{"formula": "amorphous SiO2 surface with an OH density of 4.1 nm⁻²", "case": "reaction [C6H4N3]* + HfCp(NMe2)3 → NMe2* + [C6H4N3]Hf(C5H5)(NMe2)2 (HfCp(NMe2)3 = (cyclopentadienyl)tris(dimethylamido)hafnium) at a full inhibitor layer of benzotriazole (bound by benzotriazole + OH* → C6H4N3* + H2O; 2.1 per nm²), cell footprint 1.45 nm², gas pressure set to 10 Pa", "xc": "transition-state theory on HSE06-D3(BJ)//r²SCAN+rVV10", "remark": "not checked against measurements; an unconfirmed saddle; one patch of a glass that a learned potential made; the separated products may be too high; the slab has a lower form; with estimated vibrations", "lg(r_net / s⁻¹) per site, competing pathways excluded, T = 150 °C": -9.3, "lg(r_net / s⁻¹) per site, competing pathways excluded, T = 250 °C": -8.5, "lg(r_net / s⁻¹) per site, competing pathways excluded, T = 350 °C": -7.9}
{"formula": "NH2/NH-terminated amorphous Si3N4 (4.3 NH2/nm², 4.3 NH/nm²)", "case": "reaction [C2H2N3]* + Ru(tmm)(CO)3 → [C2H2N3]Ru(tmm)(CO)2* + CO (Ru(tmm)(CO)3 = tricarbonyl(trimethylenemethane)ruthenium) at a full inhibitor layer of 1,2,4-triazole (bound by triazole + NH2* → C2H2N3* + NH3; 3.4 per nm²), less one molecule per cell,, cell footprint 1.16 nm², gas pressure set to 10 Pa", "xc": "transition-state theory on HSE06-D3(BJ)//r²SCAN+rVV10", "remark": "not checked against measurements; from a constrained structure, not a true saddle; its edge-sharing tetrahedra may be unusually reactive; one patch of a glass that a learned potential made; the separated products may be too high; the slab has a lower form; with estimated vibrations", "lg(r_net / s⁻¹) per site, competing pathways excluded, T = 150 °C": -5.0, "lg(r_net / s⁻¹) per site, competing pathways excluded, T = 250 °C": -4.1, "lg(r_net / s⁻¹) per site, competing pathways excluded, T = 350 °C": -3.4}
{"formula": "amorphous Al2O3 surface with an OH density of 7.2 nm⁻²", "case": "reaction O-H* + Hf(NMe2)4 → O-Hf(NMe2)3* + HNMe2 (Hf(NMe2)4 = tetrakis(dimethylamido)hafnium) at a full inhibitor layer of bis(dimethylamino)dimethylsilane (bound by SiMe2(NMe2)2 + H* → SiC4H12N* + C2H7N; 1.8 per nm²), cell footprint 1.11 nm², gas pressure set to 10 Pa", "xc": "transition-state theory on HSE06-D3(BJ)//r²SCAN+rVV10", "remark": "not checked against measurements; one patch of a glass that a learned potential made; the slab has a lower form; the top may be a constrained point on the way into the layer; with estimated vibrations", "lg(r_net / s⁻¹) per site, competing pathways excluded, T = 150 °C": -4.4, "lg(r_net / s⁻¹) per site, competing pathways excluded, T = 250 °C": -4.9, "lg(r_net / s⁻¹) per site, competing pathways excluded, T = 350 °C": -5.3}
{"formula": "bare (0001) face of ruthenium", "case": "reaction SiMe2(C2H4CF3)(NMe2) → SiMe2(C2H4CF3)* + NMe2* (SiMe2(C2H4CF3)(NMe2) = (dimethylamino)dimethyl(3,3,3-trifluoropropyl)silane), cell footprint 1.01 nm², gas pressure set to 10 Pa", "xc": "transition-state theory on optB88-vdW//r²SCAN+rVV10", "remark": "r2SCAN+rVV10 missed its lab check on sticking probabilities; crowded by its periodic images; the product can fall back, so it assumes a further step that takes 1 s; with estimated vibrations", "lg(r_net / s⁻¹) per site, competing pathways excluded, T = 150 °C": -1.1, "lg(r_net / s⁻¹) per site, competing pathways excluded, T = 250 °C": -1.3, "lg(r_net / s⁻¹) per site, competing pathways excluded, T = 350 °C": -2.0, "lg(r_net / s⁻¹) per site, competing pathways excluded, T = 450 °C": -3.9}
{"formula": "bare (110) face of tungsten", "case": "reaction HfCp2Me2 → Hf(C5H5)2Me* + Me* (HfCp2Me2 = bis(cyclopentadienyl)dimethylhafnium) at a full inhibitor layer of pyridine (bound by pyridine → C5H4N* + ½ H2; 4.7 per nm²), less one molecule per cell,, cell footprint 1.48 nm², gas pressure set to 10 Pa", "xc": "transition-state theory on rev-vdW-DF2//r²SCAN+rVV10", "remark": "not checked against measurements; a product has no bond to the surface, and might desorb; an unconfirmed saddle; the product can fall back, so it assumes a further step that takes 1 s; with estimated vibrations", "lg(r_net / s⁻¹) per site, competing pathways excluded, T = 150 °C": -19.1, "lg(r_net / s⁻¹) per site, competing pathways excluded, T = 250 °C": -18.6, "lg(r_net / s⁻¹) per site, competing pathways excluded, T = 350 °C": -18.2}
{"formula": "amorphous HfO2 with 6.7 OH per nm²", "case": "reaction O-H* + Hf(MeCp)2Me(OMe) → O-Hf(MeCp)2(OMe)* + CH4 (Hf(MeCp)2Me(OMe) = methoxo(methyl)bis(methylcyclopentadienyl)hafnium) at a full inhibitor layer of (dimethylamino)trimethylsilane (bound by SiMe3(NMe2) + H* → SiC3H9* + C2H7N; 2.5 per nm²), less one molecule per cell,, 1.19 nm² cell, gas at 10 Pa", "xc": "transition-state theory on rev-vdW-DF2//r²SCAN+rVV10", "remark": "not checked against measurements; a spectator ligand has slipped on or left its metal; an unconfirmed saddle; one patch of a glass that a learned potential made; the separated products may be too high; with estimated vibrations", "lg(r_net / s⁻¹) per site, competing pathways excluded, T = 150 °C": -11.5, "lg(r_net / s⁻¹) per site, competing pathways excluded, T = 250 °C": -10.2, "lg(r_net / s⁻¹) per site, competing pathways excluded, T = 350 °C": -9.2}